Calculated properties

Crystal; Space group; System; Theory; Smallest-magnitude principal component of the carbon-13 HFC tensor [MHz]; Intermediate-magnitude principal value of the ¹³C hyperfine tensor [MHz]; ¹³C hyperfine principal value Azz (largest in magnitude) [MHz]; Core-polarization contribution to the ¹³C isotropic hyperfine coupling constant [MHz]
C (carbon); Fd3̄m, #227; pair made of substitutional boron and substitutional oxygen (B_C–O_C), charge -2, spin 1/2, about C1 symmetry, nucleus: C with 3 C at 1.45 to 1.47 Å, 2.95 Å from the atom with the most spin; HSE06; 34.8; 34.9; 76.4; -15.5
4H-silicon carbide; P6₃mc, #186; substitutional sulfur impurity at the silicon site (S_Si), 4H polytype, charge -1, spin 1/2, on the quasi-cubic site of Si, about Cs symmetry, nucleus: C with 4 Si at 1.88 to 1.90 Å, 5.39 Å from the atom with the most spin, mean of 2 alike; HSE06; 9.37; 9.45; 11.6; -0.42